First-principles data

When one impact of a neutral 25 eV Ne atom on bare Mo(110) (incident along the normal, on a line that passes 0.87 Å from Mo at the top and 0.84 Å from Mo 2.1 Å below the top, slab at 0 K, depths below the host's highest atom, negative above it) is calculated with r²SCAN molecular dynamics (remark: one trajectory, not a mean), the depth of the impinging particle after 33.5 fs of simulation time is -1.02 Å, the depth of the impinging particle after 45.8 fs of simulation time is -1.93 Å, the depth of the impinging particle after 51.4 fs of simulation time is -2.42 Å, the depth of the impinging particle after 57 fs of simulation time is -2.93 Å and the depth of the impinging particle after 68.1 fs of simulation time is -3.94 Å.
When one impact of a neutral 25 eV Ar atom on hydroxylated monoclinic HfO2(001), with 7.6 bridging OH per nm², after adding 7.6 HF per nm² (incident along the normal, on a line that passes 1.80 Å from H 0.1 Å above the top and 0.96 Å from F 0.9 Å below the top, slab at 0 K, depths below the host's highest atom, negative above it) is calculated with r²SCAN molecular dynamics (remark: one trajectory, not a mean), the depth of the impinging particle after 1.2 fs of simulation time is -2.49 Å, the depth of the impinging particle after 7.1 fs of simulation time is -1.84 Å, the depth of the impinging particle after 13 fs of simulation time is -1.19 Å, the depth of the impinging particle after 19 fs of simulation time is -0.57 Å, the depth of the impinging particle after 22.8 fs of simulation time is -0.24 Å and the depth of the impinging particle after 27.1 fs of simulation time is 0.06 Å.